DFT results

* 3C-silicon carbide, substitutional cobalt impurity at the carbon site, defect charge +1, off-center Co resembling an interstitial next to a vacancy, scattering by free carriers excluded, 1e20 defects per cm³: r2SCAN + T-matrix and Boltzmann transport (remark: this method missed its lab check on dopants that give free carriers; the defect's scattering is probably a little low; may not be converged in the phonon mesh) κ_L (300 K, defect IFC perturbation only) 202 W m⁻¹ K⁻¹